DFT results

compound & symmetry & method & energy relative to wurtzite [meV per atom] \\
\hline
AlN & P-6m2 & r²SCAN+D3(BJ) & 869.4 \\
GaN & P63/mmc & GFN1-xTB (tight binding) & 429.8 \\